First-principles data

bare W(110), reaction Hf(NEtMe)4 → C12H31HfN4* + H* (by C-H scission; Hf(NEtMe)4 = tetrakis(ethylmethylamido)hafnium) at a full inhibitor layer of butanal (bound by butanal → C4H7O* + ½ H2; 4.0 per nm²), less one molecule per cell,, 1.48 nm² cell / rev-vdW-DF2//r2SCAN+rVV10 (remark: not checked against measurements; a product has no bond to the surface, and might desorb) / reaction energy (from the separated reactants to the adsorbed products): -0.63 eV